DFT results

Crystal	Case	Method	Remark	Result
amorphous SiO2 with 4.1 OH per nm²	etch step (*O)SiF3 + Cl2(g) → *OCl + SiClF3(g) (Cl2 breaking the last Si-O back bond; once the site has reacted with 1 HF), at the Si that starts bonded to F at 1.56, F at 1.57, F at 1.58 and O at 1.59 Å, whose 1.59 Å bond breaks, 1.45 nm² cell	rev-vdW-DF2//r2SCAN+rVV10	r2SCAN+rVV10 missed its lab check on barriers; a lower path may exist; one patch of a glass that a learned potential made; one site of one small amorphous model; the surface is metastable, as it has a lower form	activation barrier (from the adsorbed state) 3.16 eV; transition-state energy (relative to the separated reactants) 2.77 eV; reverse barrier (from the adsorbed products) 1.74 eV; overall barrier (largest rise from any state to a later one, desorption included) 3.16 eV
Ge(100)-(2×1), with one Br on each dimer atom	etch step (*Ge)2(*GeBr)GeBr + Br2(g) → (*Ge)2GeBr2 + *GeBr2 (Br2 breaking the Ge-Ge dimer bond), 1.28 nm² cell	RPBE//r2SCAN+rVV10	r2SCAN+rVV10 missed its lab check on barriers; a lower path may exist	activation barrier (from the adsorbed state) 1.53 eV; transition-state energy (relative to the separated reactants) 1.66 eV; reverse barrier 0.56 eV